Simulation summary

When Na2TaNbO6 (P4mm) is calculated with PBE (remark: doubtful), the m_e* is 0.43 m_e.
We ran LDA on SrSnO2 (P4mm) (remark: doubtful: it relaxed to a cell whose proportions differ from the given one's by over 8%) and found that its m_e* is 0.24 m_e.
When Ba2CaZr3O9 (Cmmm) is calculated with PBEsol, the m_e* is 0.50 m_e.
When ordered Cs0.5K0.5F (R-3m) is calculated with mBJ, the m_e* is 0.84 m_e.
We ran PBEsol on aluminum tantalate (Cmc2_1) (+4.5% shear strain between [001] and [010]) (remark: doubtful) and found that its m_e* is 2.15 m_e.
When CsBa2PI2 (P-6m2) is calculated with LAK, the m_e* is 0.45 m_e.
When InGaAl2O6 (Cm) is calculated with RPBE, the m_e* is 0.30 m_e.
When SiO2 (Ima2) is calculated with WC, the m_e* is 1.29 m_e. When SiO2 (amorphous) is measured, the electron mass is 0.5 m_e (film, tunnelling effective mass, thermally grown thin oxide, Fowler-Nordheim tunnelling).
When LiBiSbCl (R3m) (at 1 GPa) is calculated with PBE+D3(BJ), the m_e* is 0.26 m_e.
When Sr3SnSe (P3m1) is calculated with r2SCAN, the m_e* is 0.23 m_e.
We ran PBE on ordered Mg0.75Zn0.25O (Cmmm) (-0.8% uniaxial strain along [010]) and found that its m_e* is 0.30 m_e.
When YInAl2O6 (P-3m1) is calculated with PBEsol, the m_e* is 0.40 m_e.